{"compound": "CH2ClF", "space_group": "#4", "system": "at 1 GPa", "method": "HSE06+D3", "longest distance from C to its first shell of neighbours [Å]": 1.085, "change in volume [%]": -10.37}
{"compound": "ZrPtGe", "space_group": "#189", "method": "HISS+SOC", "density of states within about 0.2 eV of the Fermi level [states/eV per atom]": 0.277}